DFT results

- Ca7ZrIrZn (space group P4/nmm): r²SCAN width of the energy window where the principal components of Re ε differ in sign 0.00 eV, chroma C* 12, L* value 77, a* 6, yellowness (b*) 10, minimum plasma frequency over polarization directions 2.22 eV
- DyZrPb (space group P4/nmm): r²SCAN width of the energy window where the principal components of Re ε differ in sign 0.00 eV, chroma C* 4, L* value 76, a* -3, yellowness (b*) 2, minimum plasma frequency over polarization directions 1.45 eV
- Ni2IrPt2 (space group C2/m): r2SCAN+rVV10 width of the energy window where the principal components of Re ε differ in sign 0.00 eV, chroma C* 3, L* value 88, a* 0.00, yellowness (b*) 3, minimum plasma frequency over polarization directions 4.07 eV
- BiSn3Te2 (space group P-3m1, No. 164): r2SCAN+rVV10 width of the energy window where the principal components of Re ε differ in sign 0.00 eV, chroma C* 3, L* value 84, a* 1, yellowness (b*) 3, minimum plasma frequency over polarization directions 1.85 eV
- ZnIn22SnO32 (space group R3m): r2SCAN+rVV10 width of the energy window where the principal components of Re ε differ in sign 0.00 eV, chroma C* 37, L* value 46, a* 24, yellowness (b*) 27, flat-surface solar absorptance 73 %
- Co3GeSi5 (space group P4/nmm, No. 129): r²SCAN width of the energy window where the principal components of Re ε differ in sign 0.00 eV, chroma C* 13, L* value 61, a* 3, yellowness (b*) -12, minimum plasma frequency over polarization directions 4.97 eV
- TiRu7O16 (space group Immm, No. 71): r²SCAN width of the energy window where the principal components of Re ε differ in sign 0.00 eV, chroma C* 12, L* value 62, a* 10, yellowness (b*) 7, minimum plasma frequency over polarization directions 1.86 eV
- ordered Ag4Br0.5Cl0.5 (space group P4/nmm, No. 129): r²SCAN width of the energy window where the principal components of Re ε differ in sign 0.77 eV, chroma C* 28, L* value 84, a* 1, yellowness (b*) 28, minimum plasma frequency over polarization directions 0.06 eV
- Hf11C8Cl6 (space group P3m1, No. 156): r²SCAN width of the energy window where the principal components of Re ε differ in sign 0.00 eV, chroma C* 14, L* value 52, a* 9, yellowness (b*) -11, minimum plasma frequency over polarization directions 0.07 eV
- DyMgNi4 (space group F-43m, No. 216): r²SCAN width of the energy window where the principal components of Re ε differ in sign 0.00 eV, chroma C* 10, L* value 81, a* 2, yellowness (b*) 10, minimum plasma frequency over polarization directions 3.71 eV
- Bi7Te (space group R-3m): r2SCAN+rVV10 width of the energy window where the principal components of Re ε differ in sign 0.00 eV, chroma C* 4, L* value 89, a* 3, yellowness (b*) -2, minimum plasma frequency over polarization directions 1.67 eV
- PdBe2 (space group P6_3/mmc, No. 194): r²SCAN width of the energy window where the principal components of Re ε differ in sign 0.00 eV, chroma C* 2, L* value 79, a* -1, yellowness (b*) -2, minimum plasma frequency over polarization directions 4.23 eV
- Li2BaY2Sc2Te6 (space group R-3m, No. 166): r²SCAN width of the energy window where the principal components of Re ε differ in sign 0.56 eV, chroma C* 27, L* value 43, a* 25, yellowness (b*) -9, minimum plasma frequency over polarization directions 0.78 eV
- TiRuGe (space group P-62m, No. 189): r²SCAN width of the energy window where the principal components of Re ε differ in sign 0.00 eV, chroma C* 3, L* value 81, a* -3, yellowness (b*) 1, minimum plasma frequency over polarization directions 2.09 eV
- Na2Mg2Zn15 (space group R-3m): r²SCAN width of the energy window where the principal components of Re ε differ in sign 0.00 eV, chroma C* 1, L* value 90, a* 1, yellowness (b*) 0.0, minimum plasma frequency over polarization directions 5.44 eV
- Ca2Al3Si5 (space group Pm, No. 6): r²SCAN width of the energy window where the principal components of Re ε differ in sign 0.36 eV, chroma C* 6, L* value 71, a* 2, yellowness (b*) -6, minimum plasma frequency over polarization directions 1.18 eV
- ZnGa3Al2As6 (space group P31m, No. 157): r²SCAN width of the energy window where the principal components of Re ε differ in sign 0.00 eV, chroma C* 11, L* value 57, a* 1, yellowness (b*) -11, minimum plasma frequency over polarization directions 2.22 eV
- Y3GeSi5 (space group P-62m, No. 189): r²SCAN width of the energy window where the principal components of Re ε differ in sign 0.00 eV, chroma C* 4, L* value 87, a* 0.00, yellowness (b*) 4, minimum plasma frequency over polarization directions 4.98 eV
- La4BiPdSe3 (space group R3m, No. 160): r2SCAN+rVV10 width of the energy window where the principal components of Re ε differ in sign 0.00 eV, chroma C* 3, L* value 57, a* -2, yellowness (b*) -1, minimum plasma frequency over polarization directions 3.58 eV
- ScThS3 (space group Cmcm): r²SCAN width of the energy window where the principal components of Re ε differ in sign 0.11 eV, chroma C* 12, L* value 47, a* 1, yellowness (b*) -12, minimum plasma frequency over polarization directions 1.53 eV
- Sr7Sn3O2 (space group Cmmm): r²SCAN width of the energy window where the principal components of Re ε differ in sign 0.02 eV, chroma C* 5, L* value 67, a* -2, yellowness (b*) 5, minimum plasma frequency over polarization directions 1.29 eV
- Sc3S4 (space group C2/m): r²SCAN width of the energy window where the principal components of Re ε differ in sign 0.18 eV, chroma C* 12, L* value 48, a* -1, yellowness (b*) -12, minimum plasma frequency over polarization directions 0.94 eV
- NaTlBi4 (space group Pmmm, No. 47): r²SCAN width of the energy window where the principal components of Re ε differ in sign 0.00 eV, chroma C* 1, L* value 87, a* 1, yellowness (b*) 0.0, minimum plasma frequency over polarization directions 4.20 eV
- Sn4As3 (space group R-3m): r²SCAN width of the energy window where the principal components of Re ε differ in sign 0.00 eV, chroma C* 1, L* value 90, a* -1, yellowness (b*) -1, minimum plasma frequency over polarization directions 3.77 eV
- Ti2InN MAX phase: r²SCAN width of the energy window where the principal components of Re ε differ in sign 0.00 eV, chroma C* 5, L* value 79, a* -4, yellowness (b*) 4, minimum plasma frequency over polarization directions 3.36 eV
- Cu5Zn2Al5 (space group R-3m): r²SCAN width of the energy window where the principal components of Re ε differ in sign 0.00 eV, chroma C* 3, L* value 81, a* -3, yellowness (b*) 0.0, minimum plasma frequency over polarization directions 6.38 eV
- Hf2CN (space group R-3m, No. 166): r²SCAN width of the energy window where the principal components of Re ε differ in sign 0.00 eV, chroma C* 33, L* value 64, a* 19, yellowness (b*) 26, minimum plasma frequency over polarization directions 6.65 eV
- BiScS2 (space group C2/c, No. 15): r²SCAN width of the energy window where the principal components of Re ε differ in sign 1.16 eV, chroma C* 5, L* value 67, a* -2, yellowness (b*) 4, minimum plasma frequency over polarization directions 0.80 eV
- GeSbTe (space group P-3m1): r2SCAN+rVV10 width of the energy window where the principal components of Re ε differ in sign 0.00 eV, chroma C* 2, L* value 82, a* -1, yellowness (b*) -2, minimum plasma frequency over polarization directions 1.15 eV
- PtTe6 (space group R-3, No. 148): r2SCAN+rVV10 width of the energy window where the principal components of Re ε differ in sign 0.00 eV, chroma C* 2, L* value 92, a* 0.00, yellowness (b*) 2, minimum plasma frequency over polarization directions 5.59 eV
- chromium dioxide (CrO2) (space group Pnma, No. 62): r²SCAN width of the energy window where the principal components of Re ε differ in sign 0.00 eV, chroma C* 14, L* value 40, a* 4, yellowness (b*) -13, flat-surface solar absorptance 69 %